Computed values

Formula, System, Method, Mean Si–O distance (defect Si to 4 O neighbours) [angstrom], Mean O–Hf distance (defect O to 2 Hf neighbours) [angstrom]
m-hafnium oxide, "oxygen–silicon complex (O_i–Si_Hf), charge state -2, 3-fold coordinated O site, C1 symmetry", PBEsol at r2SCAN's lattice, 1.675, 2.059